Calculated properties

Crystal  Space group  Case  Theory  Remark  Result
Ag1 Ti2  I4/mmm, tetragonal  ε_biax = +2% in the (001) plane  EAM (force field)  -  total energy per atom referenced to zero strain 3.187 meV/atom; average in-plane normal stress (+ tensile, − compressive) 1.278 GPa
Pb4 S1 Se2 Te1  Cm, monoclinic  ε_biax = -0.75% in the (100) plane  PBEsol  -  total energy per atom referenced to zero strain 0.738 meV/atom; average in-plane normal stress (+ tensile, − compressive) -0.527 GPa
Ga3 N8 V3  P-6, hexagonal  uniaxially strained by -1.5% along [0001]  PBEsol  -  total energy per atom referenced to zero strain 2.215 meV/atom; σ (uniaxial, tension positive) -3.437 GPa
Nb1 Ta1 W2  P2/m, monoclinic  ε_biax = -1% in the (001) plane  MACE-MPA-0 (machine-learned potential)  -  total energy per atom referenced to zero strain 3.566 meV/atom; average in-plane normal stress (+ tensile, − compressive) -3.384 GPa
Au5 Ca1  F-43m, cubic  ε_biax = -1% in the (111) plane  CHGNet 0.3.0 (machine-learned potential)  -  total energy per atom referenced to zero strain 0.700 meV/atom; average in-plane normal stress (+ tensile, − compressive) -0.871 GPa
Cu1 La1 O1 Se1  P4/nmm, tetragonal  ε_biax = +2% in the (110) plane  MACE-MPA-0 (machine-learned potential)  -  total energy per atom referenced to zero strain 5.380 meV/atom; average in-plane normal stress (+ tensile, − compressive) 2.310 GPa
Co1 Ni1 Si2  Pmn21, orthorhombic  (100) in-plane biaxial strain of -1.5%, no out-of-plane cell relaxation  GFN1-xTB (tight binding)  -  total energy per atom referenced to zero strain 6.016 meV/atom; average in-plane normal stress (+ tensile, − compressive) -5.154 GPa
Ge1 Sb1 Sc1 Se5 Sn1  P3m1, trigonal  ε_biax = +2% in the (0001) plane  LDA  doubtful: it includes the strain energy of another functional's geometry  total energy per atom referenced to zero strain 25.31 meV/atom
Hf1 O6 Sr2 Ti1  Pmm2, orthorhombic  uniaxially strained by +2.25% along [100]  MACE-MPA-0 (machine-learned potential)  -  total energy per atom referenced to zero strain 5.216 meV/atom; σ (uniaxial, tension positive) 5.419 GPa
wurtzite MgTe  -  ε_biax = +0.5% in the (0001) plane  PET-OMat-S (machine-learned potential)  -  total energy per atom referenced to zero strain 0.332 meV/atom; average in-plane normal stress (+ tensile, − compressive) 0.308 GPa
Cd1 Mg3 O4  Pm-3m, cubic  ε_biax = -1% in the (001) plane  r2SCAN  -  total energy per atom referenced to zero strain 2.295 meV/atom; average in-plane normal stress (+ tensile, − compressive) -3.172 GPa
vacancy-ordered double perovskite Cs2HfI6  -  ε_biax = +3% in the (110) plane  PBE  -  total energy per atom referenced to zero strain 3.429 meV/atom; average in-plane normal stress (+ tensile, − compressive) 0.354 GPa
Bi1 Li2 Nb1 O6  R3, rhombohedral  (10-10) in-plane biaxial strain of +2%, no out-of-plane cell relaxation  MACE-MPA-0+D3(BJ) (machine-learned potential)  -  total energy per atom referenced to zero strain 7.156 meV/atom; average in-plane normal stress (+ tensile, − compressive) 4.847 GPa
Hf2 N5 Zr3  R-3m, rhombohedral  [1-100] axis strained by +2.4%, remaining dimensions unchanged  PET-OMAD-S (machine-learned potential)  -  total energy per atom referenced to zero strain 8.329 meV/atom; σ (uniaxial, tension positive) 9.238 GPa
BaSrTe2O6  Pm  +1% biaxial strain in the (001) plane  SevenNet-l3i5+D3(BJ) (machine-learned potential)  -  total energy per atom referenced to zero strain 1.209 meV/atom; average in-plane normal stress (+ tensile, − compressive) 1.069 GPa
h-TiAl2  -  ε_biax = -2.4% in the (001) plane  EAM (force field)  -  total energy per atom referenced to zero strain 12.11 meV/atom; average in-plane normal stress (+ tensile, − compressive) -5.110 GPa